Simulation summary

crystal, space group, system, method, remark, result
3C-SiC, F-43m, "La on Si's site, charge -1, no free-carrier scattering, 1e20 defects/cm³", PBEsol (partly with r2SCAN force constants) + T-matrix and Boltzmann transport, "the same calculation in r2SCAN missed its lab check on dopants that give free carriers; the defect's scattering is probably a little low; may not be converged in the phonon mesh; from a small supercell, whose images affect the defect strongly", lattice thermal conductivity at 300 K (free paths limited by boundaries to 20 nm) 29.4 W/(m K); lattice thermal conductivity at 300 K (free paths limited by boundaries to 100 nm) 63.5 W/(m K); lattice thermal conductivity at 300 K (free paths limited by boundaries to 1000 nm) 95.9 W/(m K)
reaction of adsorbed CuCl with adsorbed B to give adsorbed Cu and adsorbed BCl on the (111) surface of copper, -, -, harmonic transition-state theory on r2SCAN+rVV10//rev-vdW-DF2, "the same calculation in rev-vdW-DF2 missed its lab check on barriers; the saddle is only one stage's, and another may be higher; DFT didn't follow the whole path", "log10 of the backward rate constant in s⁻¹ (300 °C, per site at unit coverages) 6.6"
Al3Sc (221) surface, -, "L12 structure, unreconstructed, vicinal to (111), lowest-energy edge termination in PBEsol at midway chemical potentials, whose least coordinated atom is Sc with 7 neighbours, with 0.33 more Sc atoms per period than the crystal and its terraces would have", r2SCAN+rVV10 on rescaled PBEsol geometries, not checked against measurements, surface energy (chemical potentials midway between the pure elements' limits) 1.67 J/m²
low-density non-crystalline InGaZnO4 (mass density 5.53 g/cm³), -, "O atom (neighbours Ga at 1.86 Å (which has 4 O), Zn at 2.03 Å (4 O), In at 2.14 Å (5 O), In at 2.38 Å (5 O); 2.5 Å from the defect) at interstitial H (charge -1; as H on metal; nearest metals In at 1.8 Å, In at 2.0 Å, In at 3.3 Å, Zn at 3.4 Å and Ga at 3.4 Å)", r²SCAN, such values missed their lab check; a learned potential made the glass; usually not the lowest form at this charge, quadrupole coupling C_Q of ¹⁷O 3.87 MHz; field-gradient asymmetry η 0.26